With r²SCAN+D3(BJ), we obtain for ordered In₀.₁₂₅Ga₀.₈₇₅Se₀.₇₅S₀.₂₅ (P3m1) (-2% strain applied along the [112̄0] axis) a mean ε_trans of 0.467 %.
With SCAN, we obtain for ScNi₄Zn (F4̄3m) an average volume per atom of 12 Å3/atom.